orthorhombic ordered NaBeAs<sub>0.5</sub>P<sub>0.5</sub> in Pmmn, orthorhombic by r2SCAN => density 2.63 g/cm³, energy above competing phases 3 meV/atom, cohesive energy 3.23 eV/atom
hexagonal KZnP in P6<sub>3</sub>/mmc, hexagonal by r²SCAN+rVV10 => density 3.16 g/cm³, energy above competing phases -103 meV/atom, cohesive energy 2.63 eV/atom
BaTiCuAs2 in I-4m2 by r2SCAN => density 5.86 g/cm³, energy above competing phases 1 meV/atom, cohesive energy 4.24 eV/atom, states at Fermi level 0.59 per eV per atom
VMoH4 in P4/mmm by r2SCAN => density 6.11 g/cm³, energy above competing phases 21 meV/atom, cohesive energy 3.39 eV/atom, states at Fermi level 0.40 per eV per atom
CaMgAg6 in P4/mmm by r2SCAN => density 7.81 g/cm³, cohesive energy 2.74 eV/atom, states at Fermi level 0.344 per eV per atom
tetragonal beryllium molybdate in I-4, tetragonal by r2SCAN => density 2.44 g/cm³, energy above competing phases 13 meV/atom, cohesive energy 5.82 eV/atom
gamma-sodium tetrafluoroberyllate by r²SCAN+rVV10 => density 2.58 g/cm³, energy above competing phases -25 meV/atom, cohesive energy 4.66 eV/atom; vs lab value: density = 2.47 g/cm³
orthorhombic Pd<sub>2</sub>PtTl<sub>3</sub> in Cmmm, orthorhombic by r2SCAN => density 13.03 g/cm³, energy above competing phases 0 meV/atom, cohesive energy 3.58 eV/atom, states at Fermi level 0.42 per eV per atom
triclinic Bi<sub>8</sub>GaB<sub>23</sub>S<sub>48</sub> in P1, triclinic by r²SCAN+rVV10 => density 3.33 g/cm³, cohesive energy 4.40 eV/atom
GdZrIr2H4 in Amm2 by r2SCAN => density 11.31 g/cm³, energy above competing phases 61 meV/atom, cohesive energy 4.81 eV/atom, states at Fermi level 0.22 per eV per atom
orthorhombic K<sub>2</sub>PdIF<sub>3</sub> in Amm2, orthorhombic by r2SCAN => density 4.07 g/cm³, energy above competing phases 54 meV/atom, cohesive energy 3.42 eV/atom
tetragonal SrHgTi<sub>2</sub>O<sub>6</sub> in P4<sub>2</sub>/nmc, tetragonal by r2SCAN => density 6.86 g/cm³, energy above competing phases 37 meV/atom, cohesive energy 5.64 eV/atom
orthorhombic LuSe<sub>3</sub> in Cmcm, orthorhombic by PBE => density 6.95 g/cm³, energy above competing phases 29 meV/atom, cohesive energy 4.11 eV/atom, states at Fermi level 0.18 per eV per atom
rhombohedral Pt<sub>3</sub>In<sub>2</sub>S<sub>2</sub> in R-3m, rhombohedral by r2SCAN => density 10.77 g/cm³, energy above competing phases 129 meV/atom, cohesive energy 4.45 eV/atom, states at Fermi level 0.31 per eV per atom
rhombohedral Zr<sub>4</sub>CdC<sub>3</sub> in R-3m, rhombohedral by r2SCAN => density 6.79 g/cm³, energy above competing phases -9 meV/atom, cohesive energy 6.68 eV/atom, states at Fermi level 0.34 per eV per atom
trigonal Mg<sub>2</sub>SnP<sub>2</sub> in P-3m1, trigonal by r2SCAN => density 3.47 g/cm³, cohesive energy 3.12 eV/atom
ZrNiPb in F-43m by r2SCAN => density 9.97 g/cm³, energy above competing phases -121 meV/atom, cohesive energy 4.89 eV/atom
monoclinic K<sub>4</sub>Hf<sub>3</sub>Se<sub>14</sub> in C2/c, monoclinic by r²SCAN+rVV10 => density 5.02 g/cm³, energy above competing phases -20 meV/atom, cohesive energy 4.08 eV/atom
rhombohedral Zr<sub>5</sub>In<sub>2</sub>C<sub>3</sub> in R-3m, rhombohedral by r2SCAN => density 6.91 g/cm³, energy above competing phases 0 meV/atom, cohesive energy 6.49 eV/atom, states at Fermi level 0.24 per eV per atom
triclinic C<sub>3</sub>HSe in P-1, triclinic by r²SCAN+D4 => density 2.88 g/cm³
CaHf2N3 in P63/mmc by PBEsol => density 9.93 g/cm³, states at Fermi level 0.19 per eV per atom
orthorhombic NaAuSe in Cmcm, orthorhombic by r2SCAN => density 6.57 g/cm³, energy above competing phases 16 meV/atom, cohesive energy 3.06 eV/atom
tetragonal Pt<sub>8</sub>Si in I4/mmm, tetragonal by r2SCAN => density 19.63 g/cm³, cohesive energy 5.72 eV/atom, states at Fermi level 1.05 per eV per atom
AuVO3 in C2/m by r²SCAN+rVV10 => density 6.97 g/cm³, energy above competing phases 100 meV/atom, cohesive energy 5.14 eV/atom
La4CH2Br2 in R-3m by r2SCAN => density 5.93 g/cm³, energy above competing phases 33 meV/atom, cohesive energy 4.48 eV/atom, states at Fermi level 0.57 per eV per atom
rhombohedral hydrogen chloride in R3, rhombohedral by r²SCAN+rVV10 => density 1.52 g/cm³, energy above competing phases 26 meV/atom, cohesive energy 2.43 eV/atom; vs lab value: HCl (β, Fm-3m): density = 1.47 g/cm³ (107 K)
orthorhombic ordered K<sub>0.5</sub>Na<sub>0.5</sub>Cl in Imma, orthorhombic by r²SCAN+rVV10 => density 2.11 g/cm³, energy above competing phases 40 meV/atom, cohesive energy 3.35 eV/atom; vs lab value: K0.5Na0.5Cl (alloy, Fm-3m): density = 2.0538 g/cm³ (X-ray density from lattice constant)
C2H2O4 in P21/c by r²SCAN+D4 => density 2.04 g/cm³, energy above competing phases 100 meV/atom
hexagonal lanthanum oxide by r2SCAN => density 6.58 g/cm³, energy above competing phases -448 meV/atom, cohesive energy 6.96 eV/atom; vs lab value: density = 6.565 g/cm³ (hexagonal), cohesive energy = 7.04 eV per atom
LiSbS2 in Fdd2 by rev-vdW-DF2 => density 3.90 g/cm³
rhombohedral RbBrF<sub>2</sub> in R-3m, rhombohedral by r²SCAN+rVV10 => density 3.24 g/cm³, energy above competing phases -8 meV/atom, cohesive energy 2.91 eV/atom
trigonal Ga<sub>4</sub>Al<sub>2</sub>O<sub>9</sub> in P-3c1, trigonal by r2SCAN => density 5.70 g/cm³, energy above competing phases 19 meV/atom, cohesive energy 5.42 eV/atom